First-principles data

Calculations on an In atom (with a share of the trapped electrons; neighbours O at 2.10, 2.31 and 2.43 Å; nearest metal Zn at 2.64 Å; 2.85 Å from the defect) at interstitial H (charge -1; as a hydroxyl; nearest metals Ga at 2.3 Å, Ga at 2.5 Å, Zn at 2.8 Å, In at 2.9 Å and In at 3.0 Å) in amorphous InGaZnO4 with LAK ΔSCF on r2SCAN geometries (remark: not checked against measurements; a learned potential made the glass; it may ionize in a larger cell; metals trap two of the electrons, and in HSE06 such forms are almost never as stable as charge +1; includes a lasting rearrangement of the glass; without the cell's charged background, about 0.2 eV higher per unit of positive charge) yield a core-electron binding energy shift ΔCEBE of In 3d from the In mean in the defect-free film of -0.48 eV. With GGA-PBEsol, we obtain for a Ru self-adatom on Ru(0001) with 25 at.% Si in the outermost layer (remark: the added element's arrangement is assumed) an energy change on swapping places with a surface atom of -1.196 eV. Calculations on the gas-phase reaction Zr(vinyl)Cl3 → ZrCl3 + vinyl with a collision-limit estimate on ωB97M(2)//PBE0-D3(BJ) (remark: not checked against measurements) yield a log10 of the upper-bound first-order rate constant (s⁻¹) in the high-pressure limit at 200 °C of -18.1, a log10 of the upper-bound first-order rate constant (s⁻¹) in the high-pressure limit at 300 °C of -11.8 and a log10 of the upper-bound first-order rate constant (s⁻¹) in the high-pressure limit at 400 °C of -7.3. With GGA-PBEsol, we obtain for the band of the bend of GeH bonded to Ge and two Si (2 modes per cell) at the reacting site after the step AsH3(g) → AsH2* + H* (at the two atoms of one dimer (bare Ge and bare Ge)) on otherwise H-passivated Si(001)-(2×1) surface (2.4 nm² cell) (remark: not checked against measurements; the product may have lower forms) an IR band intensity per simulation cell (electric field along the surface normal) of 0.3 km/mol. Calculations on W(110) with Ag on 1/4 of the lattice sites of the first layer with GGA-PBEsol (remark: the added element's arrangement is assumed) yield a work function Φ of 4.92 eV. Calculations on Be on the Hf site in monoclinic hafnium oxide [P2_1/c, #14] (net spin 0 μB at charge 0 and 1 μB at charge -1, in a metastable form at charge -1) with DD-r2SCAN (remark: it has rearranged away from the named sites; the same atoms are lower as another defect; one charge is never the lowest (negative U)) yield a (0/−) CTL above the VBM of 2.10 eV and a (0/−) CTL below the CBM of 4.48 eV. With r2SCAN+rVV10//rev-vdW-DF2, we obtain for NH3(ads) → NH2(ads) + H(ads) on Mo(110) at a (CH3)3CN precoverage of 1.7 nm⁻² (1.75 nm² cell) (remark: the same calculation in rev-vdW-DF2 missed its lab check on clean surfaces' barriers; any barrier to entering the layer is left out) an energy of the activated complex relative to the reactant in the gas phase of -0.42 eV. With HSE, we obtain for Zr_i migration in quartz (silica) [P3_221, #154] (path: the lowest for long-range travel along one line, charge +2) (remark: the supercell may bias an open shell's anisotropy; not checked against measurements) a lowest principal value of the elastic dipole difference, saddle point minus orientation-averaged ground state (positive = expansive) of -2.4 eV, an intermediate principal component of the activation elastic dipole, saddle point minus orientation-averaged ground state (positive if it expands the crystal) of 2.0 eV and a max. principal value of the migration dipole tensor, transition state minus orientational average of the ground state (> 0 for expansion) of 5.7 eV. Calculations on interstitial P in CoSi2 [Fm-3m] with PBEsol + defect scattering theory (remark: not checked against measurements; a host atom left its site as it relaxed) yield a residual resistivity increase per at.% of defects, dilute limit of 13.7 μΩ cm per at.%. Calculations on the band of the umbrella of CH3 bonded to Al and Si (mixed with the umbrella of CH3 bonded to Si; one mode per cell) at the reacting site after the step SiMe3(NMe2) → SiMe3* + NMe2* on bare AlN(10-10) (0.9 nm² cell) with GGA-PBEsol (remark: not checked against measurements; the product may have lower forms) yield an IR band intensity per simulation cell (electric field along the surface normal) of 1.3 km/mol. With PBE0-D3(BJ)//ωB97X-D3(BJ), we obtain for the gas-phase bond fission of C2H3Cl yielding C2H3 + Cl (parent molecule: chloroethylene) (remark: not checked against measurements) a dissociation energy at 0 K of 4.03 eV. With ωB97M(2)//PBE0-D3(BJ), we obtain for the gas-phase reaction AlH(CH3)Cl → Al(CH3) + HCl (remark: the same calculation in ωB97M-V missed its lab check on main-group barriers) a ΔH‡(298 K), single step of 303.6 kJ/mol. Calculations on the reaction F* + HfCl4 → Cl* + HfFCl3 on TiN(111) fully covered by F atoms sitting where the next N layer would be (0.93 nm² cell) with optB88-vdW//r2SCAN+rVV10 (remark: r2SCAN+rVV10 missed its lab check on barriers) yield a barrier height measured from the adsorbed state of 1.12 eV and a TS energy relative to separated reactants of 0.60 eV. Calculations on the dissociative attachment process e + C2F3Br → Br + C2F3⁻ in the gas phase (parent molecule: bromotrifluoroethylene) with B2GP-PLYP-D3(BJ)//ωB97X-D3(BJ) (remark: not checked against measurements) yield a reaction threshold energy from thermochemistry at 0 K of 1.13 eV. With HSE06-D3//r2SCAN+rVV10, we obtain for atomic O adsorbed on β-Si3N4(0001) with 6.0 NH2 and 6.0 NH per nm² (coverage 0.67 per nm²) (remark: not checked against measurements; at best metastable, as a reacted form is lower in r2SCAN+rVV10) a binding energy to the surface (negative if bound) of -2.25 eV and an E_ads (vs. ½ O2) of 0.46 eV. Calculations on an O atom (bonded to 2 Ga and 2 Zn; to 2 Ga and 1 Zn without the defect; 2.96 Å from the defect) at an O vacancy (charge 0; the missing O was bonded to 2 Ga and 1 Zn; nearest metals Ga at 1.4 Å, Zn at 1.8 Å, Ga at 2.1 Å, Ga at 3.3 Å and Zn at 3.3 Å) in amorphous Ga-Zn oxide (Ga:Zn = 1:1) with LAK on r2SCAN geometries (remark: such values missed their lab check; a learned potential made the glass) yield an oxygen-17 quadrupolar coupling C_Q of -3.37 MHz. Calculations on Os on the Zr site in monoclinic zirconia [P2_1/c, #14] (net spin 1 μB at charge +3 and 2 μB at charge +2) with r²SCAN (remark: the host itself traps this carrier about as well; this method missed its lab check) yield a (3+/2+) CTL above the VBM of 0.22 eV and a (3+/2+) CTL below the CBM of 3.93 eV. Calculations on the [011]-oriented step edge on the aluminum-terminated (100) face of ruthenium aluminide (RuAl) [Pm-3m, #221] (unreconstructed, one layer high, from the vicinal (5 -1 1) surface with terraces 10.5 Å wide, lowest-energy edge termination in PBEsol at midway chemical potentials, whose least coordinated atom is Al with 6 neighbours, stoichiometric) with RPBE on rescaled PBEsol geometries (remark: such dipoles came out smaller than the few measured ones) yield a step dipole moment per repeat unit (positive when it reduces the work function) of -0.735 D. Calculations on Sr-doped polar orthorhombic ZrO2 (Pca2₁) with Sr on 3.12% of cation sites and charge-compensating vacancies on 1.56% of O sites ((111) film at -1% biaxial strain, one quasi-random Zr31SrO63 cell, lowest unconstrained path found for polarization reversal in 32 formula units) with HSE06 on r2SCAN+rVV10 geometries (remark: not checked against measurements) yield a transition-state energy for polarization switching, relative to the initial polar state of 30.7 meV per formula unit. With harmonic transition-state theory on optB88-vdW//rev-vdW-DF2, we obtain for the bond scission of adsorbed AlH3 that gives AlH2* and H* on rhodium (111) (remark: the same calculation in rev-vdW-DF2 missed its lab check on barriers; a bond is so stretched that an adsorbate may be little more than its pieces) a log10 of the reverse rate constant in s⁻¹ at 300 °C, per site at unit coverages of 12.7. Calculations on gaseous TaI2 (name: tantalum diiodide) with ωB97M-V//ωB97X-D3(BJ) (remark: a ground state's spin is unsure) yield an energy change on structural relaxation of the cation after vertical ionization of -0.27 eV and an energy of the optimised anion relative to the vertically formed anion of -0.07 eV. With optB88-vdW//rev-vdW-DF2, we obtain for Al(C2H5)Cl* dissociation to AlCl* + C2H5* on Al3Ti(110)-Al (remark: the same calculation in rev-vdW-DF2 missed its lab check; the top lies below the separated reactants or products) an activation barrier relative to the adsorbed reactant of 0.41 eV. With r2SCAN+rVV10, we obtain for a shorted capacitor of tetragonal (P4mm) PbTiO3 (001) between Pt(001) electrodes (17 cation planes thick, ending in PbO, fcc Pt strained to fit the film, single domain, with Ba in place of all the outermost cations at its top interface, polarized away from the top interface, at the interface that the polarization points toward) (remark: not checked against measurements; an interface reacted) a Pb(film)–Pt(electrode) contacts per unit interface area of 6.6 per nm², a minimum distance between Pb in the film and Pt in the electrode of 2.66 Å and an average Pb(film)–Pt(electrode) bond length of 2.66 Å. With harmonic transition-state theory on RPBE//rev-vdW-DF2, we obtain for Al(C2H5)Cl(a) → Al(C2H5)(a) + Cl(a) on Al3Sc(111)-Al/Sc a log10(k1/s⁻¹), forward step, T = 200 °C of 11.1, a log10(k1/s⁻¹), forward step, T = 300 °C of 11.4, a log10(k1/s⁻¹), forward step, T = 400 °C of 11.6 and a log10 of the reverse rate constant in s⁻¹ at 300 °C, per site at unit coverages of 11.8.